Computed values

At the ωB97X-D3(BJ) level, gaseous BaI2 (name: barium diiodide) shows a zero-point energy of 0.022 eV.

According to ωB97X-D3(BJ), gaseous Si(NH2)(OMe)⁺ (doublet, cation of: amido(methoxo)silicon) has a zero-point energy of 1.885 eV.

According to ωB97X-D3(BJ), gaseous CrO2(OH)⁻ (triplet, anion of: hydroxodioxochromium) has a zero-point energy of 0.498 eV, a lowest harmonic vibrational frequency of 154 cm⁻¹ and a highest harmonic vibrational frequency of 3906 cm⁻¹.

At the ωB97X-D3(BJ) level, gaseous SnBr4⁺ (doublet, cation of: tin tetrabromide) shows a zero-point energy of 0.092 eV, a lowest harmonic vibrational frequency of 51 cm⁻¹ and a highest harmonic vibrational frequency of 343 cm⁻¹.

At the ωB97X-D3(BJ) level, gaseous AgS⁻ (singlet, anion of: silver monosulfide) shows a zero-point energy of 0.023 eV and a vibrational frequency (harmonic) of 370 cm⁻¹.

At the ωB97X-D3(BJ) level, gaseous Si(OH)⁺ (singlet, cation of: hydroxosilicon) shows a zero-point energy of 0.358 eV.

At the ωB97X-D3(BJ) level, gaseous SnCl2(SMe2) (name: dichloro(dimethyl sulfide)tin) shows a zero-point energy of 2.192 eV.

According to ωB97X-D3(BJ), gaseous RuH(CO)4 (name: tetracarbonylhydridoruthenium) has a zero-point energy of 1.107 eV.

According to ωB97X-D3(BJ), gaseous B(CF3) (name: (trifluoromethyl)boron) has a zero-point energy of 0.398 eV, a lowest harmonic vibrational frequency of 231 cm⁻¹ and a highest harmonic vibrational frequency of 1309 cm⁻¹.

At the ωB97X-D3(BJ) level, gaseous SiFBr2I⁺ (doublet, cation of: dibromofluoroiodosilane) shows a zero-point energy of 0.184 eV, a lowest harmonic vibrational frequency of 78 cm⁻¹ and a highest harmonic vibrational frequency of 994 cm⁻¹.

At the ωB97X-D3(BJ) level, gaseous ZnEt2(PMe3) (name: diethyl(trimethylphosphine)zinc) shows a zero-point energy of 6.646 eV.

At the ωB97X-D3(BJ) level, gaseous Sn(OMe)2 (name: dimethoxotin) shows a zero-point energy of 2.262 eV.

At the ωB97X-D3(BJ) level, gaseous AlF2 (name: aluminium difluoride) shows a zero-point energy of 0.117 eV.

According to ωB97X-D3(BJ), gaseous MoClBr⁺ (quartet, cation of: bromochloromolybdenum) has a zero-point energy of 0.057 eV.

At the ωB97X-D3(BJ) level, gaseous Si(NMe2)3(OMe) (name: tris(dimethylamino)(methoxy)silane) shows a zero-point energy of 8.003 eV.

According to ωB97X-D3(BJ), gaseous AsH2(OSiMe3)⁺ (doublet, cation of: (trimethylsiloxy)arsine) has a zero-point energy of 3.596 eV.